Computed values

1. Ru/1T-SnS₂ monolayer (single adatom), unreacted with the surface: r2SCAN+rVV10 (remark: this method missed its lab check) adsorption energy relative to the isolated gas-phase atom (positive = exothermic) 4.80 eV
2. bond scission of adsorbed CH₃C(O)CHCHCHC that gives CH₂C(O)CHCHCHC* and H* on rhodium (211): rev-vdW-DF2 (remark: not checked against measurements) reaction energy with each species adsorbed separately 0.02 eV
3. Si(100)-(2×1), with one H on each dimer atom, reaction Si-H* + SiH3(NSi2H6) → Si-SiH3* + disilazane, 1.18 nm² cell: ωB97M-V//r2SCAN+rVV10 with a CCSD(T) cluster correction (remark: r2SCAN+rVV10 missed its lab check on barriers) transition-state energy referenced to the reactants at infinite separation 1.28 eV
4. methylated amorphous SiO2 (a model of SiOCH), with 2.8 Si-CH3 and 1.4 OH per nm², reaction C-H* + RuO4 → C-(RuO4·H)* at a full inhibitor layer of pivalic acid (bound by tBuCOOH + OH* → C5H9O2* + H2O; 0.7 per nm²), 1.45 nm² cell, gas at 10 Pa: transition-state theory on rev-vdW-DF2//r2SCAN+rVV10 (remark: not checked against measurements; one patch of a glass that a learned potential made; the slab may have a lower form; with estimated vibrations) lg(r_net / s⁻¹) per site, competing pathways excluded, T = 150 °C -10.8, lg(r_net / s⁻¹) per site, competing pathways excluded, T = 250 °C -9.1, lg(r_net / s⁻¹) per site, competing pathways excluded, T = 350 °C -9.6
5. wurtzite GaN doped with 16.7% Y on the cation sites, (0001) film at +2% biaxial strain, one quasi-random Ga40Y8N48 cell: r2SCAN+rVV10 (remark: the same calculation in HSE06 missed its lab check) computed VBM–CBM gap (counting any defect levels) 2.04 eV
6. cubic Y₂O₃, O-O pair (Oᵢ–Oᵢ), in its lowest form at each charge: DD-r2SCAN (remark: the pair may not be bound; the supercell may bias an open shell's anisotropy; not checked against measurements) lowest principal value of the elastic dipole tensor for q = +2, EF = E_VBM (positive = expansive) 11.2 eV, elastic dipole P_mid (intermediate eigenvalue, positive for outward expansion of the crystal), charge +2, EF = VBM 18.9 eV, largest eigenvalue of the defect force-dipole tensor at charge +2, with the Fermi level at the valence band edge (positive when the defect expands the lattice) 24.8 eV
7. anatase TiO₂ with 1 Ti replaced by Sn in a supercell of 8 formula units, (001) film at -2% biaxial strain, space group P-42m: r2SCAN+rVV10 (remark: not checked against measurements; its symmetry isn't settled) computed VBM–CBM gap 2.82 eV
8. Ti(0001) with a terrace F density of 0.8 per nm², etch step *Ti + *F → TiF(g) (the Ti is an adatom, and takes F from the terrace), 1.19 nm² cell: RPBE//r2SCAN+rVV10 (remark: not checked against measurements; a higher saddle may lie on the way; its electronic state is in doubt; r2SCAN+rVV10's magnetism here may be an artefact) reaction barrier 0.42 eV, ETS − E_products(ads) 0.16 eV
9. oxygen interstitial (O_i) in low-density amorphous InGaZnO₄, density 5.24 g/cc, at a site where it rests at charge 0 as a peroxide ion, with O bonded to Ga at 1.93 Å, In at 2.14 Å, and O bonded to In at 2.24 Å, Zn at 2.31 Å, In at 2.31 Å: r²SCAN (remark: a learned potential made the glass; not checked against measurements, and a related check on crystals missed; a single hole may be bound too weakly; one site in one model) defect correlation energy U_eff -0.16 eV
10. the reaction Al(CH3CH(CH2)CH3)2(CH2CHCH2)* → Al(CH3CH(CH2)CH3)(CH2CHCH2)* + CH3CH(CH2)CH3* on Al/Co-terminated CoAl(110): optB88-vdW//rev-vdW-DF2 (remark: this method puts whole depositions too far uphill; a bond is so stretched that an adsorbate may be little more than its pieces; the program warned about an electronic state) reaction energy with each species adsorbed separately -0.15 eV
11. conversion of adsorbed TiI₄ and adsorbed AlCl₃ into adsorbed AlCl₃I and adsorbed TiI₃ on Al-terminated Al₃Ti(110): r2SCAN+rVV10//rev-vdW-DF2 (remark: this method puts whole depositions too far uphill; may include the slab's own magnetism) reaction energy with each species adsorbed separately 0.87 eV
12. reaction SiN(C(CH3)(NCH(CH3)2))(CH(CH3)2)* → iPr-amd* + Si* on Ni-terminated δ-Ni2Si(100) (axes b < a < c), iPr-amd: N,N'-diisopropylacetamidinate: harmonic transition-state theory on optB88-vdW//rev-vdW-DF2 (remark: the same calculation in rev-vdW-DF2 missed its lab check on barriers; the surface itself rearranges) log10 kf(200 °C) in s⁻¹ 2.5, log10 kf(300 °C) in s⁻¹ 4.2, log10 kf(400 °C) in s⁻¹ 5.5, log10 of the backward rate constant in site⁻¹ s⁻¹ at 300 °C and unit coverages 5.7
13. orthorhombic Pca2_1 HfO₂ doped with Sn on 6.25% of the cation sites, with uncompensated vacancies on 1.56% of the O sites, stress-free, one quasi-random Hf30Sn2O63 cell, uniform polarization reversal with oxygen crossing the cation planes, through Pbcm: r2SCAN+rVV10 (remark: not checked against measurements) polarization reversal barrier 155.4 meV per formula unit, ΔE(reversed − initial), same dopant site occupancy 0.1 meV per formula unit, Ps along c (ΔP/2) 68.2 μC/cm²
14. amorphous mixed oxide of indium, gallium and zinc in the atomic proportions 1:1:2, O atom (bonded to 2 In and 2 Zn; 3.44 Å from the defect) at interstitial H (charge -1; as H on metal; nearest metals Zn at 1.6 Å, Zn at 1.9 Å, Zn at 2.6 Å, Ga at 2.8 Å and Zn at 3.2 Å): LAK on r2SCAN geometries (remark: such values missed their lab check; a learned potential made the glass; usually not the lowest form at this charge; the sign means little, as η is near 1) ¹⁷O NMR quadrupolar coupling parameter C_Q 1.29 MHz
15. Cu (111), bare, reaction Hhfac → C5HF6O2* + H* (by C-H scission; Hhfac = hexafluoroacetylacetone (enol)), 0.88 nm² cell, gas at 10 Pa: transition-state theory on optB88-vdW//r2SCAN+rVV10 (remark: r2SCAN+rVV10 missed its lab check on sticking probabilities; with estimated vibrations) log10 k_fwd (k_fwd in s⁻¹, adsorbed reactant) at 250 °C 2.4
16. AlCl₃ on clean GaN(101̄0), coverage 1.01 per nm², intact: RPBE-D3//r2SCAN+rVV10 (remark: not checked against measurements; at best metastable, as a reacted form is lower in r2SCAN+rVV10) Ead referenced to 0.5 Al₂Cl₆ -2.50 eV
17. (100) surface of HfF₄, reaction HfI2* + F* + SiI4(g) → HfI3* + SiFI3(g) at a top Hf atom (originally bonded to 6 F), 1.52 nm² cell: r2SCAN+rVV10 (remark: not checked against measurements; a state may be metastable) reaction energy for uptake of the ligand 0.43 eV
18. α-Al₂O₃ (space group R3̄c), Al-site P (P_Al), charge +2, no free-carrier scattering, averaged over directions: HSE06 (partly with r2SCAN force constants) + T-matrix and Boltzmann transport (remark: the same calculation in r2SCAN missed its lab check on dopants that give free carriers; the defect's scattering is probably a little low) lattice thermal conductivity at 300 K for a defect concentration of 1 × 10¹⁷ cm⁻³ 37.3 W/(m K), phonon heat conductivity for 1 × 10¹⁸ defects per cubic centimetre at 300 K 37.3 W/(m K), κL at 300 K with 1 × 10¹⁹ defects/cm³ 36.8 W/(m K), κ_latt(300 K) at a defect concentration of 1×10²⁰ cm⁻³ 33.3 W/(m K), lattice thermal conductivity at 300 K for a defect concentration of 1 × 10²¹ cm⁻³ 22.8 W/(m K)
19. gaseous TiH3, name: titanium trihydride: r2SCAN-D4//ωB97X-D3(BJ) (remark: not checked against measurements) ionisation energy (vertical) 8.62 eV, IE_ad (rearranged cation structure) 7.20 eV, vertical electron affinity (VEA) 0.89 eV, EA (adiabatic) 1.14 eV, E(neutral) − E(anion) at the anion's equilibrium geometry 1.39 eV
20. gas-phase dissociative ionization e⁻ + SnMe3(SMe) → SnMe2(SMe) + CH3⁺ + 2 e⁻: ωB97M-V//ωB97X-D3(BJ) (remark: not checked against measurements) Eth (thermochemical, 0 K) 12.64 eV
21. fragmentation of gaseous ReO₂Cl₂⁺ to ReO₂Cl⁺ and a neutral Cl atom: ωB97M-V//ωB97X-D3(BJ) (remark: not checked against measurements) E_diss at 0 K 4.04 eV
22. the bcc W(110) / C49 ZrSi2(001) junction, listed from the bottom up, matched at 12:3 surface cells, strained by up to 2.2%, each crystal's close-packed rows turned from the last one's by 17°: PBEsol + SOC + Landauer transport (remark: the same calculation in r2SCAN missed its lab check on sharp joins of pure metals; an idealized interface; may not be converged) area-normalized resistance 3.75 fΩ m², mean electron reflectance for upward incidence from the lower W 77.1 %, mean backscattering probability for electrons from the upper ZrSi₂ 55.1 %, G/A (Landauer) 0.1760 ×10¹⁵ S/m²
23. P42/nmc tetragonal ZrO₂:(Ta,N), Ta on 12.5% of cation sites, N on 6.25% of anion sites, stress-free, one quasi-random Zr28Ta4O60N4 cell: r²SCAN (remark: not checked against measurements) computed VBM–CBM gap (counting any defect levels) 3.98 eV
24. WCl₆ + CH₃OH → W(CH₃O)Cl₅ + HCl (gas-phase protonolysis): PBE0-D3(BJ)//ωB97X-D3(BJ) (remark: the same calculation in ωB97M-V missed its lab check on transition metals' reaction enthalpies) enthalpy of reaction at 298 K -54.9 kJ/mol